Calculated properties

1. bare GaN(10-10), ordered monolayer of the amine C6H7N (R-NH2 → RNH2*, R = phenyl), 2.43 molecules per nm², 2 per cell: optB88-vdW on rev-vdW-DF2 geometries (remark: this kind of calculation missed its lab check; such changes were mostly too negative; protons moved, so the layer isn't quite the equation's product) ΔWF upon coating (vacuum-level offset, band bending not included) -1.04 eV
2. pristine TiN(100), ordered monolayer of the phosphonic acid C11H26NO3P (R-PO(OH)2 → RPO3H* + ½ H2, R = 11-aminoundecyl), 3.2 molecules/nm², 2 per cell: r2SCAN+rVV10 on rev-vdW-DF2 geometries (remark: this kind of calculation missed its lab check; such changes were mostly too negative) ΔΦ -0.24 eV
3. pristine (110) facet of Nb, ordered monolayer of the thiol C10H5F17S (R-SH → RS* + ½ H2, R = 1H,1H,2H,2H-perfluorodecyl), 3.72 molecules/nm², 2 per cell: optB88-vdW on rev-vdW-DF2 geometries (remark: this kind of calculation missed its lab check; such changes were mostly too negative; noisy by about 0.05 eV) ΔΦ 0.19 eV
4. pristine (111) facet of Ir, ordered monolayer of the alkyne C10H18 (R-C≡CH → RCC* + ½ H2, R = octyl), 3.93 molecules/nm², 1 per cell: optB88-vdW on rev-vdW-DF2 geometries (remark: this kind of calculation missed its lab check; such changes were mostly too negative; noisy by about 0.05 eV) ΔΦ -1.84 eV
5. clean monoclinic WO₃(001), ordered monolayer of the phosphonic acid C7H9O3P (R-PO(OH)2 → RPO3H* + H*, R = benzyl, H* on a surface anion), 3.69 molecules/nm², 2 per cell: BEEF-vdW on rev-vdW-DF2 geometries (remark: this kind of calculation missed its lab check; such changes were mostly too negative; protons moved, so the layer isn't quite the equation's product) ΔWF upon coating (vacuum-level offset, band bending not included) -1.79 eV
6. bare Ta(110), ordered monolayer of the carboxylic acid C3H6O2 (R-COOH → RCOO* + ½ H2, R = ethyl), 5.21 molecules per nm², 2 per cell: rev-vdW-DF2 (remark: this kind of calculation missed its lab check; such changes were mostly too negative; a carboxylate has bent over, and binds through its carbon too) ΔΦ -1.30 eV
7. bare Ru(0001), ordered monolayer of the phosphonic acid C18H39O3P (R-PO(OH)2 → RPO3H* + ½ H2, R = octadecyl), 3.97 molecules per nm², 1 per cell: r2SCAN+rVV10 on rev-vdW-DF2 geometries (remark: this kind of calculation missed its lab check; such changes were mostly too negative) ΔΦ -2.54 eV
8. 4H-SiC(0001) surface with 1 ML OH (one per outermost Si atom), ordered monolayer of the silanetriol C4H12O3Si (O-H* + R-Si(OH)3 → O-Si(OH)2R* + H2O, R = butyl), 3.49 molecules/nm², 2 per cell: r2SCAN+rVV10 on rev-vdW-DF2 geometries (remark: this kind of calculation missed its lab check; on the hexagonally stacked one of this polytype's two terraces; such changes were mostly too negative; the silanes aren't cross-linked; the uncoated slab has two close forms, which differ in work function) ΔWF upon coating (vacuum-level offset, band bending not included) -0.08 eV